r2SCAN+rVV10 run on AlSb(110) clean surface, reaction GaCl3(g) → GaCl2* + Cl* (dissociative adsorption; GaCl2 goes to the Sb atom and Cl to the Al atom) at two bonded surface atoms (bare Al and bare Sb), 1.61 nm² cell (remark: the saddle may be that of another motion) finished: TS distance between the Ga and Sb atoms that become bonded = 2.56 Å, TS distance between the Cl and Al atoms that become bonded = 2.14 Å, transition-state interatomic distance of the Ga–Cl bond broken in the reaction = 4.03 Å, lower bound on the imaginary vibrational wavenumber of the transition state = 25 cm⁻¹